Calculated properties

Within DFT-r2SCAN, BaRh2GaAs in I4mm is found to have a barium 5p occupation number per atom of 6.0, a centre of gravity of the occupied Ba 5p states with respect to the Fermi energy of -13.86 eV, a rhodium 4d occupation number per atom of 8.4, a centre of gravity of the occupied Rh 4d states with respect to the Fermi energy of -2.80 eV, a gallium 4s occupation number per atom of 1.4 and a centre of gravity of the occupied Ga 4s states with respect to the Fermi energy of -6.44 eV.